Simulation summary

Q: What does HISS give for one N atom replacing one O atom in a-InGaZnO₄ (oxygen position formerly bound to one gallium (1.91 Å) and three indium atoms (2.14, 2.26, 2.33 Å)) (remark: a learned potential made the glass; not checked against measurements, and a related check on crystals missed; one site in one model)?
A: The reaction energy of filling the O vacancy (negative if favourable) (from ½N2, charge 0 when empty and -1 when filled, Fermi level at the conduction band minimum) is -0.87 eV and the reaction energy of filling the O vacancy (negative if favourable) (from ½N2, charge +2 when empty and -1 when filled, Fermi level at the conduction band minimum) is -1.23 eV.

Q: What does HSE06 give for the fluorine-on-oxygen substitutional defect in amorphous indium-gallium-zinc oxide (In:Ga:Zn molar ratio of 3:1:2) (In–O bond distances of 2.09, 2.10 and 2.15 Å at this oxygen site before the defect is introduced) (remark: a learned potential made the glass; not checked against measurements; one site in one model)?
A: The reaction energy of filling the O vacancy (negative if favourable) (from ½F2, charge 0 when empty and +1 when filled, Fermi level at the conduction band minimum) is -4.47 eV and the reaction energy of filling the O vacancy (negative if favourable) (from ½F2, charge +2 when empty and +1 when filled, Fermi level at the conduction band minimum) is -3.68 eV.

Q: What does HISS give for O-site F in amorphous In-Zn mixed oxide ([In]:[Zn] = 1:1) (O site, d(O–Zn) = 1.97, 1.98, 2.02 Å and d(O–In) = 2.21 Å in the defect-free cell) (remark: a learned potential made the glass; not checked against measurements; one site in one model)?
A: The reaction energy of filling the O vacancy (negative if favourable) (from ½F2, charge 0 when empty and +1 when filled, Fermi level at the conduction band minimum) is -5.50 eV and the reaction energy of filling the O vacancy (negative if favourable) (from ½F2, charge +2 when empty and +1 when filled, Fermi level at the conduction band minimum) is -5.15 eV.

Q: What does DD-PBE0 give for O-site F in amorphous Ga-Zn mixed oxide ([Ga]:[Zn] = 2:1) (Ga–O bond distances of 1.85, 1.90 and 1.90 Å at this oxygen site before the defect is introduced) (remark: a learned potential made the glass; not checked against measurements; one site in one model)?
A: The reaction energy of filling the O vacancy (negative if favourable) (from ½F2, charge 0 when empty and +1 when filled, Fermi level at the conduction band minimum) is -2.82 eV and the reaction energy of filling the O vacancy (negative if favourable) (from ½F2, charge +2 when empty and +1 when filled, Fermi level at the conduction band minimum) is -5.39 eV.

Task: estimate the DD-PBE0 result for O-site N in amorphous Ga-Zn mixed oxide ([Ga]:[Zn] = 1:1) (at an O site with original bond lengths of 1.83 and 1.84 Å (Ga–O) and 1.98 Å (Zn–O)) (remark: a learned potential made the glass; not checked against measurements, and a related check on crystals missed; one site in one model).
Answer: reaction energy of filling the O vacancy (negative if favourable) (from ½N2, charge 0 when empty and -1 when filled, Fermi level at the conduction band minimum) -1.66 eV and reaction energy of filling the O vacancy (negative if favourable) (from ½N2, charge +2 when empty and -1 when filled, Fermi level at the conduction band minimum) -4.69 eV

Q: What does DD-PBE0 give for O-site F in amorphous In-Ga mixed oxide ([In]:[Ga] = 3:1) (at an O site with original bond lengths of 1.93 and 1.93 Å (Ga–O) and 2.13 Å (In–O)) (remark: a learned potential made the glass; not checked against measurements; one site in one model)?
A: The reaction energy of filling the O vacancy (negative if favourable) (from ½F2, charge 0 when empty and +1 when filled, Fermi level at the conduction band minimum) is -4.21 eV and the reaction energy of filling the O vacancy (negative if favourable) (from ½F2, charge +2 when empty and +1 when filled, Fermi level at the conduction band minimum) is -3.74 eV.

Task: estimate the r²SCAN result for the nitrogen-on-oxygen substitutional defect in amorphous indium-gallium-zinc oxide (In:Ga:Zn molar ratio of 1:3:2) (where the host O had one 1.87 Å bond to Ga and two bonds to In of 2.07 and 2.07 Å) (remark: a learned potential made the glass; not checked against measurements, and a related check on crystals missed; one site in one model).
Answer: reaction energy of filling the O vacancy (negative if favourable) (from ½N2, charge 0 when empty and -1 when filled, Fermi level at the conduction band minimum) 0.84 eV and reaction energy of filling the O vacancy (negative if favourable) (from ½N2, charge +2 when empty and -1 when filled, Fermi level at the conduction band minimum) -0.08 eV

Task: estimate the HSE06 (relaxed in HSE06) result for the nitrogen-on-oxygen substitutional defect in amorphous indium-gallium-zinc oxide (In:Ga:Zn molar ratio of 3:1:1) (In–O bond distances of 2.09, 2.12 and 2.15 Å at this oxygen site before the defect is introduced) (remark: a learned potential made the glass; not checked against measurements, and a related check on crystals missed; one site in one model).
Answer: reaction energy of filling the O vacancy (negative if favourable) (from ½N2, charge +2 when empty and -1 when filled, Fermi level at the conduction band minimum) 1.83 eV

Q: What does r²SCAN give for F on O's site in amorphous Ga-Zn oxide (Ga:Zn = 1:5) (at an O site originally bonded to Ga at 1.80 Å, Zn at 1.89 Å, Zn at 1.98 Å) (remark: a learned potential made the glass; not checked against measurements; one site in one model)?
A: The reaction energy of filling the O vacancy (negative if favourable) (from ½F2, charge 0 when empty and +1 when filled, Fermi level at the conduction band minimum) is -4.54 eV and the reaction energy of filling the O vacancy (negative if favourable) (from ½F2, charge +2 when empty and +1 when filled, Fermi level at the conduction band minimum) is -4.93 eV.

Q: What does HISS give for the fluorine-on-oxygen substitutional defect in amorphous indium-gallium-zinc oxide (In:Ga:Zn molar ratio of 5:1:3) (at an O position whose bonds measured 1.90 and 2.10 Å to Zn and 2.11 and 2.15 Å to In before the defect was created) (remark: a learned potential made the glass; not checked against measurements; one site in one model)?
A: The reaction energy of filling the O vacancy (negative if favourable) (from ½F2, charge 0 when empty and +1 when filled, Fermi level at the conduction band minimum) is -4.55 eV and the reaction energy of filling the O vacancy (negative if favourable) (from ½F2, charge +2 when empty and +1 when filled, Fermi level at the conduction band minimum) is -5.21 eV.

Task: estimate the DD-PBE0 result for the fluorine-on-oxygen substitutional defect in amorphous indium-gallium-zinc oxide (In:Ga:Zn molar ratio of 1:1:2) (nearest neighbors of the original O atom: Zn (1.98 Å), In (2.11 Å), Zn (2.13 Å), In (2.21 Å)) (remark: a learned potential made the glass; not checked against measurements; one site in one model).
Answer: reaction energy of filling the O vacancy (negative if favourable) (from ½F2, charge 0 when empty and +1 when filled, Fermi level at the conduction band minimum) -3.86 eV and reaction energy of filling the O vacancy (negative if favourable) (from ½F2, charge +2 when empty and +1 when filled, Fermi level at the conduction band minimum) -5.43 eV

Task: estimate the HSE06 result for O-site N in amorphous In-Zn mixed oxide ([In]:[Zn] = 1:5) (site: O, original coordination: 4 Zn (1.94, 1.94, 2.03, 2.14 Å)) (remark: a learned potential made the glass; not checked against measurements, and a related check on crystals missed; one site in one model).
Answer: reaction energy of filling the O vacancy (negative if favourable) (from ½N2, charge 0 when empty and -1 when filled, Fermi level at the conduction band minimum) 1.26 eV and reaction energy of filling the O vacancy (negative if favourable) (from ½N2, charge +2 when empty and -1 when filled, Fermi level at the conduction band minimum) 2.03 eV

Task: estimate the HSE06 (relaxed in HSE06) result for Cl on O's site in amorphous Ga-Zn oxide (Ga:Zn = 5:1) (at an O site originally bonded to Ga at 1.84 Å, Ga at 1.92 Å, Ga at 1.96 Å) (remark: a learned potential made the glass; not checked against measurements; one site in one model).
Answer: reaction energy of filling the O vacancy (negative if favourable) (from ½Cl2, charge 0 when empty and +1 when filled, Fermi level at the conduction band minimum) -1.32 eV and reaction energy of filling the O vacancy (negative if favourable) (from ½Cl2, charge +2 when empty and +1 when filled, Fermi level at the conduction band minimum) -1.66 eV

Task: estimate the DD-PBE0 result for N on O's site in amorphous In-Ga oxide (In:Ga = 2:1) (at an O site originally bonded to Ga at 1.90 Å, In at 2.03 Å, In at 2.18 Å) (remark: a learned potential made the glass; not checked against measurements, and a related check on crystals missed; one site in one model).
Answer: reaction energy of filling the O vacancy (negative if favourable) (from ½N2, charge 0 when empty and -1 when filled, Fermi level at the conduction band minimum) 1.21 eV and reaction energy of filling the O vacancy (negative if favourable) (from ½N2, charge +2 when empty and -1 when filled, Fermi level at the conduction band minimum) 0.94 eV

Q: What does r²SCAN give for O-site N in amorphous In-Zn mixed oxide ([In]:[Zn] = 2:1) (at an O site originally bonded to Zn at 1.87 Å, In at 2.04 Å, Zn at 2.05 Å) (remark: a learned potential made the glass; not checked against measurements, and a related check on crystals missed; one site in one model; in a larger cell the conduction band may take its electrons)?
A: The reaction energy of filling the O vacancy (negative if favourable) (from ½N2, charge 0 when empty and -1 when filled, Fermi level at the conduction band minimum) is 1.69 eV and the reaction energy of filling the O vacancy (negative if favourable) (from ½N2, charge +2 when empty and -1 when filled, Fermi level at the conduction band minimum) is 1.32 eV.

Task: estimate the r²SCAN result for the fluorine-on-oxygen substitutional defect in amorphous indium-gallium-zinc oxide (In:Ga:Zn molar ratio of 10:1:1) (averaged over sites) (remark: a learned potential made the glass; not checked against measurements; the sites that gave a value needn't be typical).
Answer: reaction energy of filling the O vacancy (negative if favourable) (from ½F2, charge 0 when empty and +1 when filled, Fermi level at the conduction band minimum) -4.99 eV